formula, case, theory, remark, E_vac − E_VBM [eV]
wurtzstannite Cu₂ZnGeS₄, "(110) face, terminated by ZnS over CuS, from the bulk band edges", HSE06, -, 5.50
antiperovskite Ca₃SnO, "(100) face, terminated by a half-occupied layer of Ca₂O over CaSn, from the bulk band edges", r²SCAN, "The ionisation energy lies outside the usual range, so it may be wrong", 1.65